First-principles data

According to HSE06, La incorporated on the Zr sublattice in ordered Hf0.5Zr0.5O2 (No. 7) (polar orthorhombic phase, Hf and Zr in alternate (001) planes, charge 0, spin 1/2, about C1 symmetry, nucleus: Zr with 7 O at 2.02 to 2.28 Å, 2.12 Å from the atom with the most spin) (remark: a lower, rearranged state exists; the isotropic part is numerically unsure by about 3 MHz; the isotropic part lacks core polarization) has an isotropic hyperfine parameter a for zirconium-91 of 15.7 MHz. At the RPA@PBEsol//r2SCAN+rVV10 level, AlMe3 adsorbed on dried amorphous SiO2, with strained, exposed Si and 1.4 free OH per nm² (coverage 0.69 per nm², intact) (remark: not checked against measurements; partly dissociated, with a bond stretched by over 18%; one small patch, and a learned potential made the glass; counts from the monomer, though the vapour can be largely dimers; the surface is metastable, as it has a lower form; at best metastable, as a reacted form is lower in r2SCAN+rVV10) shows an adsorbate binding energy E_b (more negative = stronger binding) of -1.28 eV.